{"compound": "Ti2RuCu", "space_group": "P4mm", "method": "r²SCAN+D3(BJ)", "formation energy [eV per atom]": -0.23}
{"compound": "AlTaC2", "space_group": "R-3m", "method": "r²SCAN", "formation energy [eV per atom]": -0.26}
{"compound": "YLi2B2C", "space_group": "I4/mmm", "method": "PET-OMat-S (machine-learned potential)", "formation energy [eV per atom]": -0.21}
{"compound": "WTiC2", "space_group": "Pmm2", "method": "PET-MAD-S 1.6 (machine-learned potential)", "formation energy [eV per atom]": -0.36}